First-principles data

Q: What does HSE06 on r2SCAN geometries give for Si3Ge (P-4m2) with Sb on 2.08% of the Si sites (7.5×10²⁰ cm⁻³) (ordered alloy, periodic array of neutral dopants, site beside 2 Si and 2 Ge, at the undoped r2SCAN lattice, site symmetry mm2, no spin-orbit coupling) (remark: not checked against measurements; another form is close in energy, and other methods may prefer it)?
A: The Fermi level relative to the conduction band minimum in the rigid-band model of the undoped host with the same number of electrons is 0.404 eV and the Fermi-level density of states N(EF) for the same number of electrons in rigid host bands is 4.1e+21 per eV per cm³.

Q: What does transition-state theory on rev-vdW-DF2//r2SCAN+rVV10 give for the reaction O-[C8H11O2Si]* + Hf(NMe2)4 → O-Hf(NMe2)3* + [C8H11O2Si]NMe2 (Hf(NMe2)4 = tetrakis(dimethylamido)hafnium) at a full inhibitor layer of trimethoxy(phenyl)silane (bound by SiPh(OMe)3 + H* → SiC8H11O2* + CH4O; 2.1 per nm²) on a-SiO2 slab with 4.1 surface OH per nm² (1.45 nm² cell, gas at 10 Pa) (remark: not checked against measurements; one patch of a glass that a learned potential made; the slab has a lower form; with estimated vibrations)?
A: The log10 k_fwd (k_fwd in s⁻¹, adsorbed reactant) at 250 °C is -8.6.

Task: estimate the ωB97M-V//r2SCAN+rVV10 result for adsorbed F atom on the bare (110) surface of GaAs (coverage 0.74 per nm²) (remark: the same calculation in r2SCAN+rVV10 missed its lab check).
Answer: adsorption energy (negative if bound) -3.60 eV and adsorption energy per half F2 molecule consumed, free F2 as reference -2.78 eV

Task: estimate the HISS result for the point defect As(O) in m-HfO2 (on the O site with 3 Hf neighbours at a mean 2.08 Å, net spin 1 μB at charge 0 and 0 μB at charge -1) (remark: one charge is never the lowest (negative U); such values missed their lab check).
Answer: relaxation energy in charge state 0, from the equilibrium geometry of charge state -1 0.98 eV, Huang–Rhys factor S for relaxation in charge state 0 from the geometry of charge state -1 26, effective phonon energy ħΩ in charge state 0, along the 0/-1 configuration coordinate 31 meV, relaxation energy in charge state -1, from the equilibrium geometry of charge state 0 1.01 eV, Huang–Rhys factor S for relaxation in charge state -1 from the geometry of charge state 0 25 and effective phonon energy ħΩ in charge state -1, along the 0/-1 configuration coordinate 33 meV

Task: estimate the DFT-r2SCAN result for a nearest-neighbor B(Si)–H(i) pair in 4H-SiC (4H polytype, charge 0, C3v symmetry, local vibrational mode: the highest of 3, mainly a stretch of C-H).
Answer: fractional contribution of the defect's hydrogen atom to the kinetic energy of the mode 0.94, kinetic energy fraction of the mode localized on a C neighbor at 1.09 Å from the defect H 0.06 and inclination to the c axis of the motion of the hydrogen atom in the defect 0 degrees

Task: estimate the HSE06 ΔSCF on r2SCAN geometries result for In on Si's site next to S on Si's site in diamond cubic Si (Fd-3m) (charge +1, atom: S with 3 Si at 2.35 to 2.36 Å and 1 In at 2.73 Å, part of the defect) (remark: such values missed their lab check, which had only other elements; one k-point can split like atoms by about 0.3 eV; less sure, as charge may have moved towards the hole).
Answer: ΔEB(S 2p) relative to S_Si (q = 0) 0.89 eV

Q: What does r2SCAN with HSE06 band edges give for the point defect Ir(Si) in β-Si3N4 (P6_3/m)?
A: The zero-phonon energy for hole capture at a centre of charge -1 is 2.92 eV, the E_rel (h⁺ capture at q = -1) is 0.70 eV, the mean energy of the phonons coupled to hole capture by a centre of charge -1 is 97 meV, the Huang–Rhys factor (lower bound) for hole capture in the -1 charge state is 7.2, the classical energy barrier for hole capture by multiphonon emission at charge -1 is 1.77 eV and the 300 K emission peak width (FWHM) for capture of a VBM hole by the -1 charge state is 0.63 eV.

Task: estimate the transition-state theory on r2SCAN+rVV10 result for the reaction Hf(NMe2)4 → C8H23HfN4* + H* (by C-H scission; Hf(NMe2)4 = tetrakis(dimethylamido)hafnium) at a full inhibitor layer of trimethoxy(propyl)silane (bound by Si(nPr)(OMe)3 → SiC6H15O3* + ½ H2; 1.9 per nm²) on bare ruthenium(0001) (1.57 nm² cell, gas at 10 Pa) (remark: not checked against measurements; assumes that the H is carried off; with estimated vibrations).
Answer: common logarithm of the net per-site reaction rate in s⁻¹ at 150 °C, competition from other reactions ignored -11.3, common logarithm of the net per-site reaction rate in s⁻¹ at 250 °C, competition from other reactions ignored -10.5 and common logarithm of the net per-site reaction rate in s⁻¹ at 350 °C, competition from other reactions ignored -9.8

Task: estimate the PBEsol + non-self-consistent spin-orbit coupling on rescaled r2SCAN geometries result for an unsupported (001) film with a thickness of 1.18 nm, made of tetragonal NbAs (I4_1md) (8 atomic layers, unlike faces with the top one Nb-terminated, with 8.3 Cl atoms/nm² adsorbed in an ordered layer on the top face).
Answer: N(EF) per atom of the conductor 0.500 states/(eV atom)

Task: estimate the B2GP-PLYP-D3(BJ)//ωB97X-D3(BJ) result for the gas-phase dissociative ionization e⁻ + Mo(O)Et → MoEt⁺ (rearranged) + O + 2 e⁻ (remark: not checked against measurements).
Answer: thermochemical threshold Eth(0 K) 12.87 eV

Q: What does scalar-relativistic r2SCAN give for an isolated pair of neutral Be and C atoms (lowest electronic state found, spin-unrestricted)?
A: The difference between the numbers of majority- and minority-spin electrons at 0.25 Å is 0.00, the difference between the numbers of majority- and minority-spin electrons at 0.3 Å is 0.00, the difference between the numbers of majority- and minority-spin electrons at 0.35 Å is 0.00, the difference between the numbers of majority- and minority-spin electrons at 0.4 Å is 0.00, the difference between the numbers of majority- and minority-spin electrons at 0.45 Å is 0.00 and the difference between the numbers of majority- and minority-spin electrons at 0.5 Å is 0.00.

Task: estimate the DFT-r2SCAN result for interstitial O in a heterostructure of amorphous HfO2 between Ti3AlC(001) electrodes (1.2 Å from the electrode's outer plane at interface 1, 7.2×10¹³ per cm²) (remark: one site in one model).
Answer: Bader electron transfer from the defect to the electrode -1.08, d(O–Al), shortest bond of the O atom 1.85 angstrom and Bader partial charge of O -1.50 e

Task: estimate the transition-state theory on optB88-vdW//r2SCAN+rVV10 result for the reaction Ru(C6H6)(chd) → Ru(C6H6)* + chd (Ru(C6H6)(chd) = (benzene)(1,3-cyclohexadiene)ruthenium) on AlN(0001) with a mixed 3:1 NH2:NH3 termination, one group on every top Al atom (1.00 nm² cell, gas at 10 Pa) (remark: r2SCAN+rVV10 missed its lab check on sticking probabilities; a lower path may exist; a spin crossing wasn't calculated; the path was followed in a higher electronic state; the polar slab has an unscreened field).
Answer: Arrhenius activation energy at 250 °C, relative to the adsorbed state 2.59 eV, log10 k_fwd (k_fwd in s⁻¹, adsorbed reactant) at 250 °C -10.4, log10 of the backward rate constant (s⁻¹) at 250 °C 8.2 and log10 of the reaction probability per surface collision at 250 °C -21.6

Task: estimate the CCSD(T)//ωB97X-D3(BJ) result for gaseous FNO2 (name: nitryl fluoride) (remark: not checked against measurements).
Answer: vertical ionisation energy (VIE) 13.45 eV, first adiabatic ionization energy (cation fragmented but still loosely held together) 11.72 eV, AEA to a markedly elongated anion structure 1.73 eV and E(neutral) − E(anion) at the optimised anion geometry (strongly stretched) 3.66 eV

Q: What does PBEsol + Boltzmann transport give for D022 Al3Ti(112) with 8.2 O atoms per nm², deposited at random and annealed (mean of 2 samples, 110 Å² surface cell) (remark: the same calculation in r2SCAN missed its lab check on pure metals)?
A: The drift-momentum loss fraction 1 − p on electron scattering (specular = 0) is 0.963, the surface-scattering contribution to the resistivity–thickness product per surface, thick-film limit, averaged over current directions is 24.28 μΩ cm nm, the resistivity size-effect coefficient per surface, Δρ × t, thick-film limit, transport along [11-1] is 29.77 μΩ cm nm and the resistivity size-effect coefficient per surface, Δρ × t, thick-film limit, transport along [1-10] is 18.77 μΩ cm nm.

Q: What does HISS give for a C vacancy near the interface of SiO2 on 4H-SiC(11-20) (3.8 Å into the 4H-SiC from interface 1, at a site bonded to 4 Si) (remark: one site in one model; the same calculation in HSE06 missed its lab check)?
A: The U_eff (q = +1) is 0.18 eV, the U_eff (q = 0) is 1.26 eV and the U_eff (q = -1) is -0.01 eV.

Task: estimate the harmonic transition-state theory on r2SCAN+rVV10//rev-vdW-DF2 result for the opening of the surface-bound cyclo[SiSiSi] ring into an adsorbed SiSiSi chain on the (321) face of molybdenum (remark: the same calculation in rev-vdW-DF2 missed its lab check on barriers; an adsorbate's atoms are at most weakly bonded to each other; the saddle has no imaginary mode on a rigid slab).
Answer: log10 k_fwd (s⁻¹) at 200 °C 11.1, log10 k_fwd (s⁻¹) at 300 °C 11.3, log10 k_fwd (s⁻¹) at 400 °C 11.5 and lg(k_rev/s⁻¹) at 300 °C -3.2

Task: estimate the r2SCAN+rVV10 result for P42/nmc tetragonal HfO2 containing 12.5% scandium and 12.5% tantalum on the metal sites (stress-free, one quasi-random Hf24Sc4Ta4O64 cell) (remark: this method missed its lab check; the tetragonal cell is distorted, and is tetragonal only on average).
Answer: energy relative to the polar orthorhombic Pca2_1 phase 67.4 meV per formula unit

Q: What does PBE0-D3(BJ) give for the gas-phase reaction Al(EtCp)(CH3)2 → Al(CH3)3 + cyclo[C(CH2)CHCHCHCH] (remark: the same calculation in ωB97M-V missed its lab check on main-group barriers; a bond opens before this saddle, over an unknown barrier)?
A: The enthalpy barrier at 298 K for one step is 189.4 kJ mol⁻¹ and the ΔS‡ at 298 K and 1 bar for one step is -14 J/(mol K).

Task: estimate the DFT-HSE06 result for a Si dangling bond (backed by three Si) with N in place of the Si near the interface of Al2O3 on Si(001) (0.9 Å into the Si from interface 1, the upper (001) face of Si against Al2O3) (remark: one site in one model).
Answer: spin-only total magnetic moment of the supercell, charge state -1 1 μ_B, d(N–Si), shortest bond of the N atom, q = -1 1.75 angstrom, intrinsic atomic orbital charge, N atom, q = -1 -1.03 e and largest Hirshfeld atomic magnetic moment, on Si, in charge state -1 0.51 μ_B

Task: estimate the HSE06 on r2SCAN geometries result for an O atom (bonded to 2 In, 1 Ga and 1 Zn; 3.25 Å from the defect) at interstitial H (charge +1; as a hydroxyl; nearest metals Zn at 2.2 Å, Zn at 2.4 Å, Zn at 2.7 Å, In at 2.7 Å and In at 2.9 Å) in non-crystalline InGaZnO4 (remark: such values missed their lab check; a learned potential made the glass).
Answer: ¹⁷O quadrupole coupling constant (C_Q) -2.86 MHz

Q: What does ωB97X-D3(BJ) give for gaseous TaCl5(NCMe)⁺ (doublet, cation of: (acetonitrile)pentachlorotantalum)?
A: The zero-point energy correction is 1.480 eV.

Q: What does RPBE give for the point defect Ru(Ni) in trigonal Ni2Al3 (P-3m1) (remark: not checked against measurements)?
A: The formation energy above that of the most favorable Ru site, at the Ni-rich extreme where the formation energy of a native defect falls to zero is 0.65 eV, the formation energy above that of the most favorable Ru site, at the Al-rich extreme where the formation energy of a native defect falls to zero is 0.00 eV and the defect formation energy relative to the lowest-energy Ru site, with chemical potentials halfway between their extremes is 0.20 eV.

Task: estimate the optB88-vdW//r2SCAN+rVV10 result for aniline adsorbed on clean NiAl(110) (0.92 nm² cell) (remark: not checked against measurements).
Answer: molecular adsorption energy (negative if bound) -1.07 eV